Computed values

compound, case, method, remark, result
dissociative electron attachment to gas-phase HfI2 yielding I⁻ and HfI, -, B2GP-PLYP-D3(BJ)//ωB97X-D3(BJ), not checked against measurements; spin-contaminated, 0 K thermochemical threshold energy 1.02 eV
amorphous InGaZnO4, "O atom (neighbours Ga at 1.86 Å (which has 4 O), Ga at 1.92 Å (5 O), Zn at 2.20 Å (5 O), In at 2.22 Å (6 O)), defect-free, quenched sample 3", HSE06 ΔSCF on r²SCAN geometries, not checked against measurements; a learned potential made the glass, ΔBE(O 1s) relative to the O mean in the defect-free film 0.38 eV